Simulation summary

Tm2Cu2O5 in Pna21 / HSE06 (remark: 4f levels left out) / calculated bandgap energy 3.62 eV
Rb<sub>2</sub>PaSb<sub>2</sub>S<sub>6</sub> in C2/m, no. 12 / HSE06 / calculated bandgap energy 1.99 eV